Calculated properties

At the r2SCAN level, CaZr2Ir2 in I4/mmm shows an average Bader charge of Ca of 1.41 e, an average Bader charge of Zr of 1.46 e and an average Bader charge of Ir of -2.16 e.
At the r2SCAN level, intermetallic La$_4$RuAg$_2$ in C2/m shows a principal component of the electric field gradient at the ruthenium site of 11.1 ×10²¹ V/m², a Ru quadrupolar asymmetry parameter η$_Q$ of 0.60, a Ru quadrupolar coupling magnitude of 123 MHz, a Ru NQR frequency ν$_{NQR}$ (highest line) of 34.9 MHz, a principal component of the electric field gradient at the silver site of -3.44 ×10²¹ V/m² and an Ag quadrupolar asymmetry parameter η$_Q$ of 0.66.
At the r2SCAN level, the francium lithium fluoride Fr$_3$Li$_2$F$_5$ in Fmm2 shows a formation energy per atom of -2.9 eV per atom.
At the r2SCAN level, the neodymium chromium boride NdCr$_2$B$_6$ in Immm shows a mean atoms-in-molecules (AIM) basin volume for Nd of 16.4 Å3, a mean atoms-in-molecules (AIM) basin volume for Cr of 8.7 Å3 and a mean atoms-in-molecules (AIM) basin volume for B of 8.6 Å3.
According to r²SCAN+rVV10, Br$_4$NbOTl in C2 has a stiffness coefficient c$_{46}$ of -2.0 GPa.
At the r2SCAN level, intermetallic Ca$_5$Al$_4$ in C2/m shows a formation energy per atom of -0.2 eV per atom.
According to r2SCAN, La3Pd3Zn8 in Immm has a DOS at E$_F$ of 0.56 per eV per atom.
According to r²SCAN+U, the strontium yttrium tungsten oxide Sr$_2$YWO$_6$ in C2/m has a bandgap pressure coefficient α$_P$ of -8.3 meV/GPa, a theoretical ∂E$_g$/∂(ln V) of 1.23 eV, a theoretical volume deformation potential of the minimum direct band gap of 0.94 eV, a d ln M/d ln V of 0.23 and a K of 148 GPa.